crystal, symmetry, system, functional, energy of the lowest plasmon for the best-conducting or the mean polarisation [eV]
SrLa2B15H2, I4/mmm, -, "r2SCAN, for the best-conducting or the mean polarisation", 1.61
orthorhombic CaNbO3, -, "wavelength: 633, thickness: 10", "r2SCAN, for the best-conducting or the mean polarisation", 2.09